DFT results

HISS gives a near-interface O vacancy with added NH, for a-HfO₂ on a-In₂O₃ (1.3 Å into the a-In₂O₃ from interface 1) (remark: one site in one model; one charge is only metastable; the glass itself may hold the carrier; the passivant doesn't stay bonded at the defect; the defect moves or rebonds away from this site; a nearby site is lower; a lower state of another sort isn't counted; includes a wider rearrangement of the stack; an unsure charge correction; its depth differs with its charge; the same calculation in HSE06 missed its lab check) a (+5/+4) charge transition level above the VBM of amorphous In₂O₃ of 3.28 eV.